First-principles data

We ran r2SCAN meta-GGA on a Ga atom (neighbours O at 1.81, 1.85 and 1.87 Å; H at 1.62 Å; nearest metal Zn at 2.71 Å; 1.62 Å from the defect) at an O vacancy holding two H (charge +2; as one H on metal and a hydroxyl; the missing O was bonded to 2 In and 1 Ga; nearest metals Ga at 1.7 Å, In at 2.0 Å, In at 2.3 Å, In at 3.6 Å and Zn at 4.6 Å) in low-density amorphous InGaZnO4 (4.75 g/cm³) (remark: such values missed their lab check; a learned potential made the glass) and found that its ⁷¹Ga quadrupole coupling constant (C_Q) is 12.3 MHz and its asymmetry η_Q of the quadrupole coupling tensor is 0.79.
When a Ga atom (bonded to 4 O and 1 H; to 4 O without the defect; 1.96 Å from the defect) at interstitial H (charge -1; as H on metal; nearest metals Ga at 1.6 Å, Ga at 2.0 Å, Ga at 2.7 Å, Ga at 2.8 Å and Ga at 3.2 Å) in amorphous Ga2O3 is calculated with r2SCAN meta-GGA (remark: such values missed their lab check; a learned potential made the glass; usually not the lowest form at this charge; the sign means little, as η is near 1), the ⁷¹Ga quadrupole coupling constant (C_Q) is 14.3 MHz and the asymmetry η_Q of the quadrupole coupling tensor is 1.
We ran LAK on r2SCAN geometries on a Ga atom (bonded to 4 O at 1.82 to 1.90 Å) in non-crystalline In–Ga–Zn oxide with [In]:[Ga]:[Zn] = 3:1:2 (defect-free, melt-quenched sample 3) (remark: such values missed their lab check; a learned potential made the glass) and found that its ⁷¹Ga quadrupole coupling constant (C_Q) is -9.2 MHz.
We ran r2SCAN meta-GGA on a Ga atom (bonded to 5 O at 1.87 to 2.03 Å) in non-crystalline In–Ga–Zn oxide with [In]:[Ga]:[Zn] = 1:3:2 (defect-free, melt-quenched sample 1) (remark: such values missed their lab check; a learned potential made the glass) and found that its ⁷¹Ga quadrupole coupling constant (C_Q) is -10.8 MHz and its asymmetry η_Q of the quadrupole coupling tensor is 0.61.
We ran LAK on r2SCAN geometries on a Ga atom (bonded to 4 O; 3.53 Å from the defect) at an O vacancy holding two H (charge 0; as two H on metals; the missing O was bonded to 3 Ga; nearest metals Ga at 1.8 Å, Ga at 2.0 Å, Ga at 2.4 Å, Ga at 2.8 Å and Zn at 3.2 Å) in non-crystalline In–Ga–Zn oxide with [In]:[Ga]:[Zn] = 1:4:1 (remark: such values missed their lab check; a learned potential made the glass) and found that its ⁷¹Ga quadrupole coupling constant (C_Q) is 24.1 MHz.
We ran r2SCAN meta-GGA on a Ga atom (bonded to 4 O; 3.75 Å from the defect) at an O vacancy (charge +2; the missing O was bonded to 3 In and 1 Zn; nearest metals In at 2.2 Å, In at 2.2 Å, In at 2.4 Å, Zn at 2.9 Å and In at 3.6 Å) in non-crystalline In–Ga–Zn oxide with [In]:[Ga]:[Zn] = 2:1:1 (remark: such values missed their lab check; a learned potential made the glass; includes a lasting rearrangement of the glass) and found that its ⁷¹Ga quadrupole coupling constant (C_Q) is -8.7 MHz and its asymmetry η_Q of the quadrupole coupling tensor is 0.70.
When a Ga atom (bonded to 4 O at 1.81 to 1.87 Å) (the higher in coupling of 2 such) in non-crystalline In–Ga–Zn oxide with [In]:[Ga]:[Zn] = 2:2:1 (defect-free, melt-quenched sample 8) is calculated with r2SCAN meta-GGA (remark: such values missed their lab check; a learned potential made the glass), the ⁷¹Ga quadrupole coupling constant (C_Q) is 17.0 MHz and the asymmetry η_Q of the quadrupole coupling tensor is 0.34.
When a Ga atom (bonded to 5 O; 3.10 Å from the defect) at an O vacancy (charge 0; the missing O was bonded to 2 Ga and 1 Zn; nearest metals Zn at 1.6 Å, Ga at 1.6 Å, Ga at 1.6 Å, Ga at 3.1 Å and Ga at 3.3 Å) in non-crystalline In–Ga–Zn oxide with [In]:[Ga]:[Zn] = 1:2:1 is calculated with HSE06 on r2SCAN geometries (remark: such values missed their lab check; a learned potential made the glass), the ⁷¹Ga quadrupole coupling constant (C_Q) is -11.4 MHz.
When a Ga atom (bonded to 4 O; 3.74 Å from the defect) at interstitial H (charge -1; as a hydroxyl; nearest metals Ga at 2.3 Å, Zn at 2.4 Å, Ga at 2.7 Å, Ga at 2.8 Å and Zn at 2.9 Å) in amorphous Ga-Zn oxide (Ga:Zn = 1:2) is calculated with HSE06 on r2SCAN geometries (remark: such values missed their lab check; a learned potential made the glass; metals trap two of the electrons, and in HSE06 such forms are almost never as stable as charge +1), the ⁷¹Ga quadrupole coupling constant (C_Q) is 16.2 MHz.